Compound & Space group & System & Functional & Net spin on the atom (in its Voronoi cell) [electrons] & Net s spin on the atom (in its PAW sphere) [electrons] & Net p spin on the atom (in its PAW sphere) [electrons] & Net d spin on the atom (in its PAW sphere) [electrons] \\
\hline
monoclinic HfO₂ & P2₁/c & (Ti_Hf + Si_Hf) complex, charge -1, spin 1/2, about C1 symmetry, nucleus: Ti with 7 O at 2.01 to 2.33 Å and 1 Si at 2.83 Å, part of the defect and with the most spin & HSE06 & 0.905 & 0.005 & 0.007 & 0.870 \\